DFT results

| formula | symmetry | system | functional | remark | result |
|---|---|---|---|---|---|
| monoclinic IrInO4 | P2_1/c | - | r²SCAN | - | a-axis lattice constant 5.710 angstrom; unit-cell parameter b 4.695 angstrom; cell parameter along the c axis 5.533 angstrom; density ρ 8.766 g/cm3; mean nearest-neighbour distance 1.966 angstrom; cell angle beta (conventional cell) 108.6 ° |
| monoclinic Ta7WC4 | Pm | Mo dopant on a Ta site (site 5 of 7), 1 of 14 replaced | r²SCAN | - | DOS near E_F (about ±0.4 eV) 0.335 states/eV per atom |
| ZrSnS2Te2 | Pm | sheet, 5 layers | r²SCAN | - | DOS near E_F (about ±0.2 eV) 0.248 states/eV per atom |
| scandium(III) bromide | - | Te dopant on a Br site in a sheet, 1 of 24 replaced | r2SCAN+rVV10 | doubtful: it includes the strain energy of another functional's geometry | ΔE_sub 2.82 eV |
| Sc4Ir2Rh | R-3m | (0001) surface, 21.9 Å film | PBEsol | - | γ_surf 1.17 J m⁻² |
| monoclinic SrAlVO5 | C2/c | neutral O vacancy (3-fold site), 32 atoms per supercell, pure elements as reference | r²SCAN | - | formation enthalpy 4.19 eV |
| orthorhombic Pu2Pt | Pnma | (001) slab, 18.4 Å slab | MACE-MPA-0 (machine-learned potential) | - | γ_surf 0.96 J m⁻² |
| tetragonal Fe8RuSi15 | I4mm | - | WC | - | DOS near E_F (about ±0.4 eV) 0.454 states/eV per atom |